Mn₂RuGe (space group Ama2) | PET-OMat-S (machine-learned potential) | lowest Γ-point phonon frequency excluding acoustic modes (imaginary reported as negative) 111.5 cm⁻¹
Ni2AuSn (space group Fm-3m) | PET-OMat-S (machine-learned potential) | lowest Γ-point phonon frequency excluding acoustic modes (imaginary reported as negative) 127.7 cm⁻¹
Ti₂PtPdSi₂ (space group Pmn2₁) | GGA-PBE | lowest Γ-point phonon frequency excluding acoustic modes (imaginary reported as negative) 83.03 cm⁻¹
PtPdSi (space group I4̄m2) | SevenNet-l3i5 (machine-learned potential) (remark: doubtful) | lowest Γ-point phonon frequency excluding acoustic modes (imaginary reported as negative) 151.7 cm⁻¹
RuCoZnGe (space group F4̄3m) | GGA-PBEsol | lowest Γ-point phonon frequency excluding acoustic modes (imaginary reported as negative) 176.7 cm⁻¹
ordered Mo₀.₇₅W₀.₂₅Si₂ (space group Immm) | GGA-PBEsol | lowest Γ-point phonon frequency excluding acoustic modes (imaginary reported as negative) 177.9 cm⁻¹
MgZn₅O₆ (space group P31m) | MACE-MPA-0+D3(BJ) (machine-learned potential) | lowest Γ-point phonon frequency excluding acoustic modes (imaginary reported as negative) 97.39 cm⁻¹
BiSb₃Se₃Te₃ (space group Pm) | PET-MAD-S 1.6+D3(BJ) (machine-learned potential) | lowest Γ-point phonon frequency excluding acoustic modes (imaginary reported as negative) 41.69 cm⁻¹
Hf2Ti7 (space group Amm2) | PET-OMat-S (machine-learned potential) | lowest Γ-point phonon frequency excluding acoustic modes (imaginary reported as negative) 59.10 cm⁻¹
Hf₂CoAuSn₂ (space group R3m) | GGA-PBEsol | lowest Γ-point phonon frequency excluding acoustic modes (imaginary reported as negative) 87.41 cm⁻¹
ordered InP₀.₅Sb₀.₅ (space group P3m1) | PET-OMAD-S (machine-learned potential) | lowest Γ-point phonon frequency excluding acoustic modes (imaginary reported as negative) 37.03 cm⁻¹
ordered In₀.₈Al₀.₂As (space group Cm) | GGA-PBE | lowest Γ-point phonon frequency excluding acoustic modes (imaginary reported as negative) 48.38 cm⁻¹
In₄NP₂As (space group R3m) | PET-OMat-S (machine-learned potential) | lowest Γ-point phonon frequency excluding acoustic modes (imaginary reported as negative) 37.62 cm⁻¹
ordered GaTe₀.₅Se₀.₅ (space group P3̄m1) | PBE+D3(BJ) | lowest Γ-point phonon frequency excluding acoustic modes (imaginary reported as negative) 19.40 cm⁻¹
WMoC (space group P3m1) | PET-MAD-S 1.6 (machine-learned potential) | lowest Γ-point phonon frequency excluding acoustic modes (imaginary reported as negative) 142.7 cm⁻¹
CsK3Cl4 (space group R-3m) | GGA-PBE | lowest Γ-point phonon frequency excluding acoustic modes (imaginary reported as negative) 43.04 cm⁻¹
LiGaTe₂ (space group R3m) | PET-OMat-S (machine-learned potential) | lowest Γ-point phonon frequency excluding acoustic modes (imaginary reported as negative) 32.83 cm⁻¹
PbCdTe₂ (space group R3̄m) | GGA-PBEsol | lowest Γ-point phonon frequency excluding acoustic modes (imaginary reported as negative) 54.92 cm⁻¹
NbCoPb (space group F-43m) | GGA-PBE | lowest Γ-point phonon frequency excluding acoustic modes (imaginary reported as negative) 175.3 cm⁻¹
HfSnS₂Se₂ (space group P2/m) | PBE+D3(BJ) | lowest Γ-point phonon frequency excluding acoustic modes (imaginary reported as negative) 41.58 cm⁻¹
MgGeO₃ (space group C2/m) | GGA-PBEsol | lowest Γ-point phonon frequency excluding acoustic modes (imaginary reported as negative) 136.1 cm⁻¹
InGaNAs (space group P3m1) | PET-MAD-S 1.6 (machine-learned potential) | lowest Γ-point phonon frequency excluding acoustic modes (imaginary reported as negative) 77.86 cm⁻¹
PdNi₃ (space group Pmmm) | MACE-MPA-0 (machine-learned potential) | lowest Γ-point phonon frequency excluding acoustic modes (imaginary reported as negative) 122.1 cm⁻¹
Fe₅Ni (space group R3̄m) | GGA-PBE | lowest Γ-point phonon frequency excluding acoustic modes (imaginary reported as negative) 72.08 cm⁻¹
Li₂Ag (space group R3m) | GGA-PBE | lowest Γ-point phonon frequency excluding acoustic modes (imaginary reported as negative) 123.6 cm⁻¹
RuCoGeSi (space group P2₁) | MACE-MPA-0 (machine-learned potential) | lowest Γ-point phonon frequency excluding acoustic modes (imaginary reported as negative) 129.2 cm⁻¹
ordered AlP₀.₂As₀.₈ (space group I4̄) | GGA-PBEsol | lowest Γ-point phonon frequency excluding acoustic modes (imaginary reported as negative) 110.8 cm⁻¹ | relative permittivity εr (electronic contribution, averaged over directions) 9.290 | static refractive index n(0) averaged over directions 3.048
Mn2FeNi (space group P4mm) | MEAM (force field) | lowest Γ-point phonon frequency excluding acoustic modes (imaginary reported as negative) 111.9 cm⁻¹
KLaTi₂O₆ (space group I4̄2m) | SevenNet-l3i5 (machine-learned potential) | lowest Γ-point phonon frequency excluding acoustic modes (imaginary reported as negative) -128.0 cm⁻¹
Ti₃SeS₂ (space group Cm) | PET-MAD-S 1.6 (machine-learned potential) | lowest Γ-point phonon frequency excluding acoustic modes (imaginary reported as negative) 132.5 cm⁻¹
Ga₂AlP₂As (space group P3m1) | SevenNet-0 (machine-learned potential) | lowest Γ-point phonon frequency excluding acoustic modes (imaginary reported as negative) 66.51 cm⁻¹
PtPdGeSi (space group Pmc21) | GGA-PBEsol | lowest Γ-point phonon frequency excluding acoustic modes (imaginary reported as negative) 49.55 cm⁻¹